With GGA-PBEsol, we obtain for a (001)-oriented ZrTa5Ru6 surface (P2/m) (20.4 Å thick layer) a surface energy of 2.4 J/m².
With r²SCAN, we obtain for Ge substituting for O (next to 1 Zr) in Ruddlesden-Popper Ba2ZrO4 (I4/mmm) (1 in 20) a substitution energy of 8.3 eV.
With GGA-PBEsol, we obtain for Pd substituting for Ru in La2RuNi3Si4 (P-4m2) (1 in 4) a substitution energy of -0.1 eV.
With vdW-DF3-opt2, we obtain for a substitutional aluminum impurity at the germanium site (next to 2 Ge and 2 Si) in Sn2Ge3Si7 (Cm) (1 of 9 replaced) (remark: doubtful: it includes the strain energy of another functional's geometry) a substitution energy of 0.2 eV.
With LDA, we obtain for the (010) surface of Ga2Al2NP3 (Cm) (5.5 Å film) an ionization energy of 5.4 eV.
With GGA-PBEsol, we obtain for Zr substituting for Ti in TiCuAl5 (R3m) (1 in 4) a density of states within about 0.4 eV of the Fermi level of 0.563 states/eV per atom.
Calculations on a (110)-oriented CaY2Pd surface (P4/mmm) (5.0 Å thick layer) with r²SCAN yield a density of states within about 0.2 eV of the Fermi level of 0.986 states/eV per atom.
With r²SCAN, we obtain for a substitutional tin impurity at the carbon site in manganese carbonate (MnCO3) (P2/c) (1 of 6 replaced) (remark: not the ground state) a substitution energy of 1.3 eV.